At the GFN1-xTB (tight binding) level, GeSi₂ (space group P3̄m1, #164) shows a volume per atom of 22.7 A^3/atom.
At the DFT-PBEsol level, ZnNiO₂ (space group R3m, #160) (spins parallel) shows a volume per atom of 11.4 A^3/atom.
According to DFT-r2SCAN, Mn₆Ge₂P (space group P6̄2m, #189) (no spin) has a N(E) within ~0.2 eV of E_F of 1.473 states/eV per atom and an energy referenced to the solution from a ferromagnetic initial guess of 934.3 meV per Mn atom.
According to r2SCANh, PbCdSeTe (space group P2/m, #10) has a calculated band gap of 0.41 eV.